First-principles data

HISS gives the (100) surface of Sr2GdO4 in Pbam (12.2 Å film) a total magnetic moment per atom of 0.86 μ_B/atom.
DFT-PBEsol gives a (100) slab of V2MoO6 in P4_2/mnm (thickness t = 7.0 Å) a total magnetic moment per atom of 0.15 μ_B/atom.
TM predicts that a (001) slab of Fe4Pt3Pd2 in C2/m (thickness t = 15.3 Å) has a total magnetic moment per atom of 1.60 μ_B/atom.
DFT-PBEsol predicts that the (110) surface of CoPtCuAl5 in P4mm (8.0 Å film) has a total magnetic moment per atom of 0.00 μ_B/atom.
rVV10 gives a sheet of CrTe2I in C2/m (1 layer) a total magnetic moment per atom of 0.75 μ_B/atom.
DFT-PBEsol predicts that a (11-20) slab of CoPt2Ni in R-3m (thickness t = 6.7 Å) has a total magnetic moment per atom of 0.86 μ_B/atom.
hybrid DFT (HSE06) predicts that Sr2CoOsO6 in I4/m has a total magnetic moment per atom of 0.50 μ_B/atom.
EV93 predicts that a (010) slab of BaAg2VS4 in I222 (thickness t = 10.5 Å) has a total magnetic moment per atom of 0.12 μ_B/atom.
SOGGA gives a (110) film of MnCoPtGa (about 8 Å thick, with Ir for the outermost Co) a total magnetic moment per atom of 1.09 μ_B/atom.
DFT (r2SCAN) gives In2MnHfTiS6 in C2 a total magnetic moment per atom of 0.45 μ_B/atom.
r2SCAN+rVV10 gives the (100) surface of Co3Ni2O8 in C2/m (13.3 Å film) a total magnetic moment per atom of 0.39 μ_B/atom.
DFT (r2SCAN) gives Sr2Ag2NiO2Se2 in I4/mmm a total magnetic moment per atom of 0.19 μ_B/atom.
BEEF-vdW gives Fe2CoNi4 in I4/mmm a total magnetic moment per atom of 1.33 μ_B/atom.
DFT-PBEsol gives a (010) film of Ti3V2C5 (about 8 Å thick, with Cr for the outermost Ti) a total magnetic moment per atom of 0.05 μ_B/atom.
DFT (LDA) gives PtCo2Rh3Al6 in Cmmm a total magnetic moment per atom of 0.00 μ_B/atom.
DFT (LDA) predicts that Cr2Pd3Pt3 in Fmmm has a total magnetic moment per atom of 0.62 μ_B/atom.